Simulation summary

1. Hf(NEt2)4 adsorbed on hydroxylated monoclinic HfO2(-111), with 2.3 terminal OH and 2.3 bridging OH per nm², molecular adsorbate, areal density 0.57 nm⁻²: rev-vdW-DF2//r²SCAN+rVV10 (remark: not checked against measurements; at best metastable, as a reacted form is lower in r2SCAN+rVV10) energy of adsorption, negative when adsorption is favorable -1.23 eV
2. Mn at the coincidence interface of Rh(111) with Ta-terminated WC-type TaN(0001), substituting on the most compressed Rh site, one solute atom per 1.00 nm², matched at 16:13 surface cells, rotated by 13.9°, TaN strained by 1.5% and 1.5%: r²SCAN (remark: not checked against measurements; an idealized interface, with no sites tried inside the TaN) solute binding energy relative to a substitutional site in bulk Rh, negative if bound 0.02 eV
3. a-TiO2 with a surface OH coverage of 4.1 per nm², reaction Ru(tmm)(CO)3 → Ru(tmm)(CO)2* + CO (Ru(tmm)(CO)3 = tricarbonyl(trimethylenemethane)ruthenium) at a full inhibitor layer of ethanol (bound by EtOH + OH* → C2H5O* + H2O; 4.1 per nm²), less one molecule per cell,, surface cell area 1.46 nm², p = 10 Pa: transition-state theory on rev-vdW-DF2//r²SCAN+rVV10 (remark: not checked against measurements; an unconfirmed saddle; one patch of a glass that a learned potential made; with estimated vibrations) base-10 logarithm of the per-site net rate in s⁻¹ at 150 °C, assuming no competing reactions -16.0, base-10 logarithm of the per-site net rate in s⁻¹ at 250 °C, assuming no competing reactions -13.2, base-10 logarithm of the per-site net rate in s⁻¹ at 350 °C, assuming no competing reactions -11.2
4. bare bixbyite In2O3(111) surface, reaction InCl3* + pyridine(g) → InCl3(py)* (py = pyridine) at a top In atom (originally bonded to 5 O), 1.78 nm² slab cell: rev-vdW-DF2//r²SCAN+rVV10 (remark: not checked against measurements; a state may be metastable; the last uptake includes an O atom's return to its site) ΔE_uptake of the ligand -1.02 eV
5. interstitial O in an amorphous SiO2 stack with Ru(0001) electrodes on both sides and 1.1 extra O per nm², embedded 3.5 Å in the electrode at interface 1, 10.5×10¹³ cm⁻²: r²SCAN (remark: one site in one model) nearest-neighbor distance of the O atom, to Ru 1.91 Å, oxygen Bader charge -0.98 e
6. the gas-phase dissociative ionization e⁻ + SiFI3 → SiI3 + F⁺ + 2 e⁻: CCSD(T)//ωB97X-D3(BJ) (remark: not checked against measurements) 0 K thermochemical threshold energy 23.49 eV
7. a-Si3N4 slab terminated by NH2 (4.3 nm⁻²) and NH (4.3 nm⁻²), reaction N-H* + BCl3 → N-BCl2* + HCl, in-plane cell area 1.16 nm²: ωB97M-V//r²SCAN+rVV10 (remark: r2SCAN+rVV10 missed its lab check on barriers; its edge-sharing tetrahedra may be unusually reactive; one patch of a glass that a learned potential made; the slab has a lower form) ΔETS (vs. separated reactants) -1.24 eV
8. gas-phase DEA reaction RuOCl2 + e⁻ → RuCl2⁻ + O: r²SCAN-D4//ωB97X-D3(BJ) (remark: not checked against measurements; a ground state's spin is unsure) 0 K thermochemical threshold energy 2.13 eV